Compound; System; Theory; Remark; O K-edge XANES peak height (absolute cross section, peak 1 of 6) [Mb]; O K-edge absorption cross section at the 2nd of 6 peaks [Mb]; Maximum cross-section of the 3rd of 6 peaks in the O K-edge absorption spectrum [Mb]; Photoabsorption cross-section σ at O K-edge peak 4 of 6 [Mb]; Photoabsorption cross-section σ at O K-edge peak 5 of 6 [Mb]; Photoabsorption cross-section σ at O K-edge peak 6 of 6 [Mb]
a-InGaZnO4 obtained at a quenching rate of 3 K ps⁻¹; O atom (neighbours Ga at 1.80 Å (which has 4 O), Zn at 1.96 Å (4 O), In at 2.16 Å (5 O)), quenched, defect-free, sample ID 1, 1 eV broadening applied, energy calibrant: measured ZnO peak; LAK with a full core hole on r²SCAN geometries; "not checked against measurements; a learned potential made the glass"; 0.83; 0.84; 0.82; 0.43; 0.44; 0.45